We ran r²SCAN on Zr2VCN2 (P3m1, No. 156) (on the lattice of Ti2VCN2) and found that its electronic density of states near the Fermi level (within about 0.2 eV) is 0.305 states/eV per atom, its unscreened plasma energy averaged over polarisation directions is 5.455 eV, its Drude ħω_p (ab-plane component) is 5.326 eV, its ωp ∥ c is 5.706 eV, its product of resistivity and electron mean free path, averaged over directions is 10.52 10⁻¹⁶ Ω m² and its ab-plane ρ × λ is 10.52 10⁻¹⁶ Ω m².
We ran MS2 on B2 BeNi and found that its electronic density of states near the Fermi level (within about 0.2 eV) is 0.438 states/eV per atom and its mean Fermi velocity ⟨vF⟩ is 4.455 10⁵ m/s.
When hcp lanthanum (P6_3/mmc, No. 194) is calculated with r²SCAN, the electronic density of states near the Fermi level (within about 0.2 eV) is 1.896 states/eV per atom, the mean Fermi velocity ⟨vF⟩ is 3.570 10⁵ m/s, the unscreened plasma energy averaged over polarisation directions is 4.912 eV, the Drude ħω_p (ab-plane component) is 4.584 eV, the ωp ∥ c is 5.509 eV and the product of resistivity and electron mean free path, averaged over directions is 9.455 10⁻¹⁶ Ω m².
When purple plague (AuAl2) (Fm-3m, No. 225) is calculated with PBEsol, the electronic density of states near the Fermi level (within about 0.2 eV) is 0.303 states/eV per atom, the mean Fermi velocity ⟨vF⟩ is 10.90 10⁵ m/s, the isotropic shear modulus μ (Hill approximation) is 41.84 GPa, the Young's modulus (Voigt–Reuss–Hill average) is 112.0 GPa, the elastic stiffness c11 is 154.8 GPa and the elastic stiffness c12 is 95.99 GPa.
We ran WC on hcp rhenium (P6_3/mmc, No. 194) and found that its electronic density of states near the Fermi level (within about 0.2 eV) is 0.783 states/eV per atom and its mean Fermi velocity ⟨vF⟩ is 5.188 10⁵ m/s.
When B2 ruthenium aluminide (Pm-3m, No. 221) is calculated with PBEsol, the electronic density of states near the Fermi level (within about 0.2 eV) is 0.767 states/eV per atom, the mean Fermi velocity ⟨vF⟩ is 5.719 10⁵ m/s, the unscreened plasma energy averaged over polarisation directions is 7.842 eV and the product of resistivity and electron mean free path, averaged over directions is 5.553 10⁻¹⁶ Ω m².
When B2 YIr (Pm-3m, No. 221) is calculated with PBEsol (remark: doubtful: the k-mesh, or the interpolation on it, may be too coarse), the electronic density of states near the Fermi level (within about 0.2 eV) is 0.245 states/eV per atom and the mean Fermi velocity ⟨vF⟩ is 2.318 10⁵ m/s.
When the Au-In compound AuIn2 (Fm-3m, No. 225) (-2% biaxial strain in the (001) plane) is calculated with PBEsol, the electronic density of states near the Fermi level (within about 0.2 eV) is 0.338 states/eV per atom, the mean Fermi velocity ⟨vF⟩ is 11.41 10⁵ m/s, the unscreened plasma energy averaged over polarisation directions is 7.424 eV, the Drude ħω_p (ab-plane component) is 7.288 eV, the ωp ∥ c is 7.690 eV and the product of resistivity and electron mean free path, averaged over directions is 11.21 10⁻¹⁶ Ω m².
We ran PBEsol on the Ti-Ru-Mo compound Ti2RuMo (P4/mmm, No. 123) and found that its electronic density of states near the Fermi level (within about 0.2 eV) is 0.782 states/eV per atom, its mean Fermi velocity ⟨vF⟩ is 4.882 10⁵ m/s, its isotropic shear modulus μ (Hill approximation) is 82.17 GPa, its Young's modulus (Voigt–Reuss–Hill average) is 217.9 GPa, its elastic stiffness c11 is 341.5 GPa and its elastic stiffness c12 is 157.6 GPa.
We ran LDA on diyttrium carbide (Y2C) (R-3m, No. 166) (+3% uniaxial strain along [0001], other dimensions held) and found that its electronic density of states near the Fermi level (within about 0.2 eV) is 0.928 states/eV per atom and its mean Fermi velocity ⟨vF⟩ is 2.423 10⁵ m/s.
When rock-salt scandium antimonide (Fm-3m, No. 225) (at 1.5 GPa) is calculated with PBE+SOC, the electronic density of states near the Fermi level (within about 0.2 eV) is 0.184 states/eV per atom and the mean Fermi velocity ⟨vF⟩ is 6.926 10⁵ m/s.
We ran PBE+D3 on beta′-CuZn (at 12 GPa) (remark: doubtful) and found that its electronic density of states near the Fermi level (within about 0.2 eV) is 0.232 states/eV per atom.
We ran AM05 on rubidium (Rb) (Im-3m, No. 229) and found that its electronic density of states near the Fermi level (within about 0.2 eV) is 0.900 states/eV per atom, its mean Fermi velocity ⟨vF⟩ is 7.357 10⁵ m/s, its isotropic shear modulus μ (Hill approximation) is 0.92 GPa, its Young's modulus (Voigt–Reuss–Hill average) is 2.49 GPa, its elastic stiffness c11 is 3.01 GPa and its elastic stiffness c12 is 2.54 GPa. As measured, it has a shear modulus of 0.91 GPa (bcc, 298 K, annealed), a Young's modulus of 2.35 GPa (bcc, 300 K, annealed), a C11 of 2.89 GPa (single crystal, 298 K) and a C12 of 2.44 GPa (bcc).
When ZrIrSi3 (zirconium iridium silicide) (I4mm, No. 107) is calculated with r2SCAN+rVV10, the electronic density of states near the Fermi level (within about 0.2 eV) is 0.350 states/eV per atom.
We ran optB88-vdW on BaZn2Si2 (barium zinc silicide) (I4/mmm, No. 139) and found that its electronic density of states near the Fermi level (within about 0.2 eV) is 0.201 states/eV per atom.
When cubic YSn3 is calculated with PBEsol, the electronic density of states near the Fermi level (within about 0.2 eV) is 0.547 states/eV per atom, the mean Fermi velocity ⟨vF⟩ is 7.361 10⁵ m/s, the unscreened plasma energy averaged over polarisation directions is 7.504 eV and the product of resistivity and electron mean free path, averaged over directions is 9.003 10⁻¹⁶ Ω m².
When NaTl-type LiZn (Fd-3m) is calculated with r²SCAN, the electronic density of states near the Fermi level (within about 0.2 eV) is 0.292 states/eV per atom, the mean Fermi velocity ⟨vF⟩ is 10.66 10⁵ m/s, the unscreened plasma energy averaged over polarisation directions is 8.084 eV and the product of resistivity and electron mean free path, averaged over directions is 8.449 10⁻¹⁶ Ω m².
We ran r²SCAN on HfTiC (hafnium titanium carbide) (R3m, No. 160) and found that its electronic density of states near the Fermi level (within about 0.2 eV) is 0.613 states/eV per atom and its mean Fermi velocity ⟨vF⟩ is 3.260 10⁵ m/s.
When TiH2 (I4/mmm) (on the lattice of ZrH2) is calculated with r²SCAN, the electronic density of states near the Fermi level (within about 0.2 eV) is 0.372 states/eV per atom, the mean Fermi velocity ⟨vF⟩ is 2.530 10⁵ m/s, the unscreened plasma energy averaged over polarisation directions is 2.673 eV, the Drude ħω_p (ab-plane component) is 2.627 eV, the ωp ∥ c is 2.761 eV and the product of resistivity and electron mean free path, averaged over directions is 21.66 10⁻¹⁶ Ω m².
We ran LDA on B2 LiHg and found that its electronic density of states near the Fermi level (within about 0.2 eV) is 0.283 states/eV per atom and its mean Fermi velocity ⟨vF⟩ is 12.57 10⁵ m/s.
We ran PBE on TiOs (Pm-3m) (on the lattice of HfOs) and found that its electronic density of states near the Fermi level (within about 0.2 eV) is 0.195 states/eV per atom and its mean Fermi velocity ⟨vF⟩ is 6.099 10⁵ m/s.
When zinc-blende SnGe (-1.5% biaxial strain in the (001) plane) is calculated with SCAN, the electronic density of states near the Fermi level (within about 0.2 eV) is 0.030 states/eV per atom.
We ran PBE+D3 on α-gallium and found that its electronic density of states near the Fermi level (within about 0.2 eV) is 0.216 states/eV per atom and its mean Fermi velocity ⟨vF⟩ is 7.942 10⁵ m/s.
When VP (P63/mmc) is calculated with r2SCAN+SOC, the electronic density of states near the Fermi level (within about 0.2 eV) is 0.947 states/eV per atom.